DFT results

CsK2RhF6 (F-43m, cubic); hybrid DFT (HSE06); computed energy band gap: 4.7 eV